Simulation summary

ordered Ta₀.₅Nb₀.₅VO₅ (Pm, #6) by GGA-PBEsol (remark: doubtful: it relaxed to a cell whose proportions differ from the given one's by over 8%) → mixing energy relative to Ta₃NbO₁₀ and NbV₃O₁₀ in the Pm structure 14.29 meV/atom